Calculated properties

Formula & Symmetry & Case & Theory & Remark & Surface energy [J m-2] \\
\hline
Ta2Al & I4/mcm & (101) surface, 17.8 Å film & PET-MAD-S 1.6 (machine-learned potential) & - & 2.66 \\
Zr2NbBi & P4/mmm & (110) surface, 12.9 Å film & AM05 & doubtful: it includes the strain energy of another functional's geometry & 1.38 \\